3-atom Co cluster on CH3-terminated Si(111), with one CH3 per top-layer Si atom, lowest-energy isomer identified, without surface reaction; r²SCAN+rVV10 (remark: this method missed its lab check; may include a change of the surface itself; an atom lies within the surface; the flat form isn't level; the reference is hcp Co, though this method puts fcc lower); per-atom energy with the bulk metal as zero: 1.64 eV
SiO2 glass, one HF molecule, passing through a ring of 9 Si and 9 O at one periodic cell's bottleneck, centred 2.19 Å from the nearest atom of the undisturbed structure, closest contact 1.76 Å between H of the gas and O of the glass; transition-state theory on r²SCAN+rVV10 (remark: not checked against measurements; a learned potential made the glass; uncertain by an order of magnitude or more; a real film may be far more permeable); log10 P at 200 °C for that cell (dilute-gas permeability P in mol/(m·s·Pa)): -16.3; log10 P at 400 °C for that cell (dilute-gas permeability P in mol/(m·s·Pa)): -15.9; log10 P at 900 °C for that cell (dilute-gas permeability P in mol/(m·s·Pa)): -15.4
loss of one Cl atom from adsorbed SiCl3 to the W(110) surface, leaving SiCl2* and Cl*; r²SCAN+rVV10//rev-vdW-DF2 (remark: the same calculation in rev-vdW-DF2 missed its lab check); intrinsic activation energy of the surface step, from the adsorbed reactant: 0.06 eV
bare (001)-oriented monoclinic WO3 surface, ordered monolayer of the thiol C6H5F9S (R-SH → RS* + H*, R = 1H,1H,2H,2H-perfluorohexyl, H* on a surface anion), areal density 1.84 nm⁻², 1-molecule supercell; r²SCAN+rVV10 on rev-vdW-DF2 geometries (remark: this kind of calculation missed its lab check; such changes were mostly too negative; protons moved, so the layer isn't quite the equation's product); ΔΦ (vacuum level shift, no band bending): -0.47 eV
Sc-doped antipolar o-ZrO2 (Pbca), Sc on 6.25% of cation sites, 1.56% compensating and 1.56% uncompensated V_O as fractions of O sites, no applied stress, one SQS realization with cell contents Zr30Sc2O62; r²SCAN+rVV10; ECN of Sc: 6.3; average bond distance of Sc to its bonded neighbors: 2.142 angstrom; ECN of Zr: 6.6; average bond distance of Zr to its bonded neighbors: 2.144 angstrom; ECN of O: 3.4; average bond distance of O to its bonded neighbors: 2.143 angstrom
amorphous indium gallium zinc oxide with an atomic ratio of In:Ga:Zn = 4:2:3, O atom (bonded to 1 Ga and 3 Zn at 1.89 to 2.03 Å), melt-quench model no. 2, without defects; LAK on r²SCAN geometries (remark: such values missed their lab check; a learned potential made the glass); oxygen-17 quadrupolar coupling C_Q: -1.77 MHz
Al(acac)(CH3)2/Co(0001), acac: acetylacetonate; detailed balance with unit sticking on optB88-vdW//rev-vdW-DF2 (remark: the same calculation in rev-vdW-DF2 missed its lab check on binding energies); base-10 logarithm of the desorption rate constant in s⁻¹ at 200 °C: 6.5; base-10 logarithm of the desorption rate constant in s⁻¹ at 300 °C: 8.9; base-10 logarithm of the desorption rate constant in s⁻¹ at 400 °C: 10.6
amorphous HfO2 with 6.7 OH/nm², reaction OH* + Hhfac → hfac* + H2O (Hhfac = hexafluoroacetylacetone (enol)), lateral cell area: 1.19 nm²; optB88-vdW//r²SCAN+rVV10 (remark: r2SCAN+rVV10 missed its lab check on barriers; one patch of a glass that a learned potential made); transition-state energy referenced to the reactants at infinite separation: -1.47 eV; max ΔE‡ from a minimum on the path: 0.11 eV
gas-phase dissociative electron attachment e⁻ + MgCl(OSiMe3) → Mg(OSiMe3) + Cl⁻; PBE0-D3(BJ)//ωB97X-D3(BJ) (remark: not checked against measurements); thermodynamic energy threshold E_thr at 0 K: 1.13 eV
SiF3N(CH3)2* → N(CH3)2* + SiF3* step on the Ni-terminated (100) facet of δ-Ni2Si, indexed with b < a < c; rev-vdW-DF2 (remark: DFT didn't follow the whole path); stretched N-Si bond length in the TS geometry (bond breaking): 2.39 angstrom; ν_imag of the transition state (magnitude, slab frozen): 244 cm^-1; net charge on the adsorbate at the saddle point (Bader partitioning): -0.30 e; zero-point energy correction to the forward activation energy: -0.10 eV
a-InGaZnO4 (cooling rate 3 K/ps), O atom (bonded to 3 In; 3.94 Å from the defect) at interstitial H (charge -1; as H on metal; nearest metals In at 1.8 Å, Ga at 2.7 Å, Zn at 2.9 Å, Ga at 2.9 Å and In at 2.9 Å); r2SCAN meta-GGA (remark: not checked against measurements; a learned potential made the glass; usually not the lowest form at this charge; includes a lasting rearrangement of the glass; without the cell's charged background, about 0.2 eV higher per unit of positive charge; with the core hole its sign may differ); initial-state O 1s core-level binding energy shift relative to the O average in the defect-free film: -0.21 eV; initial-state O 1s core-level binding energy shift relative to the same atom in the defect-free structure: 0.20 eV
gas-phase reaction Hf(MeCp)2(CH3)2 + SiH3OH → Hf(OSiH3)(MeCp)(CH3)2 + MeCpH, second reactant: a molecular model of a lone silanol, in its smallest model; surface modeled: silica; MeCpH: 1-methylcyclopentadiene; transition-state theory with Eckart tunneling on PBE0-D3(BJ)//ωB97X-D3(BJ) (remark: not checked against measurements; part of the path wasn't followed, so the barrier may be higher); log₁₀ of the rate coefficient in cm³ molecule⁻¹ s⁻¹ at 100 °C in the high-pressure limit: -22.6; log₁₀ of the rate coefficient in cm³ molecule⁻¹ s⁻¹ at 200 °C in the high-pressure limit: -21.1; log₁₀ of the rate coefficient in cm³ molecule⁻¹ s⁻¹ at 300 °C in the high-pressure limit: -20.1; log₁₀ of the rate coefficient in cm³ molecule⁻¹ s⁻¹ at 400 °C in the high-pressure limit: -19.3
clean Cu(111), ordered monolayer of the thiol C4H10S (R-SH → RS* + ½ H2, R = butyl), areal density 5.21 nm⁻², 2-molecule supercell; optB88-vdW on rev-vdW-DF2 geometries (remark: this kind of calculation missed its lab check; without the metal adatoms that real thiolates bind; such changes were mostly too negative; noisy by about 0.05 eV); work function change upon coating: -1.40 eV
amorphous indium gallium zinc oxide with an atomic ratio of In:Ga:Zn = 2:1:1, O atom (bonded to 1 In, 1 Ga and 1 Zn; 2.72 Å from the defect) at an O vacancy (charge +2; the missing O was bonded to 3 In and 1 Zn; nearest metals In at 2.1 Å, In at 2.4 Å, Zn at 2.5 Å, In at 2.8 Å and Zn at 3.1 Å); LAK on r²SCAN geometries (remark: such values missed their lab check; a learned potential made the glass; includes a lasting rearrangement of the glass); oxygen-17 quadrupolar coupling C_Q: 4.77 MHz
amorphous In-Ga-Zn oxide (In:Ga:Zn = 3:2:1), O atom (of a hydroxyl; neighbours Ga at 2.02 Å (which has 5 O), Zn at 2.19 Å (5 O), In at 2.34 Å (4 O); H at 0.973 Å; 0.97 Å from the defect) at interstitial H (charge -1; as a hydroxyl; nearest metals Zn at 2.6 Å, Ga at 2.6 Å, In at 2.8 Å, Ga at 2.9 Å and Zn at 3.3 Å); LAK on r²SCAN geometries (remark: such values missed their lab check; a learned potential made the glass; metals trap two of the electrons, and in HSE06 such forms are almost never as stable as charge +1; includes a lasting rearrangement of the glass); oxygen-17 quadrupolar coupling C_Q: -6.48 MHz; quadrupolar asymmetry: 0.14
C2H2(ads) → 2 CH(ads) on Ir(111) with 23.3 preadsorbed B atoms per nm², simulation cell of 1.03 nm² in the surface plane; RPBE//rev-vdW-DF2 (remark: the surface itself rearranges; the layer rearranges into a lower form than its reference; the saddle has no imaginary mode on a rigid slab; the layer rearranges into a higher form than its reference, and a lower one may exist; the search may have missed a lower arrangement of the layer); E_a,rev (from separately adsorbed products): 2.36 eV